Calculated properties

Mo4S7Se (Cm)
functional: PBE+D3(BJ)
calculated widest gap near the Fermi level: 0.731 eV
calculated gap between filled and empty levels: 0.731 eV

monoclinic NaOH, Ba at the Na position (Ba<sub>Na</sub>), Ba doping level: 25%
functional: PBEsol
calculated widest gap near the Fermi level: 1.950 eV
calculated gap between filled and empty levels: 0.000 eV

phenacite-type Ge<sub>3</sub>N<sub>4</sub>
functional: HSE06@PBE
calculated widest gap near the Fermi level: 3.611 eV
calculated gap between filled and empty levels: 3.611 eV

Mg2SnGeO6 (R3), neutral O vacancy (site 2 of 2), 40-atom cell
functional: HSE06
calculated widest gap near the Fermi level: 3.251 eV
calculated gap between filled and empty levels: 3.251 eV